First-principles data

Crystal; Space group; Method; Volume [Å³/atom]
SbAsN2O2; P1; GGA-PBEsol; 17.4